First-principles data

Calculations on the (001) surface of TaB (Cmcm) with r2SCAN+rVV10 yield a specific surface energy of 4.0 J m⁻².
Calculations on a (010) slab of InMoO₄ (Cmmm) with r2SCAN meta-GGA yield a specific surface energy of 0.6 J m⁻².
With r2SCAN meta-GGA, we obtain for the (010) surface of AlB15As8P8 (C2) a specific surface energy of 1.7 J m⁻².
Calculations on a (130) slab of V₂Cr₃Si₃ (Ibam) with r2SCAN meta-GGA yield a specific surface energy of 2.3 J m⁻².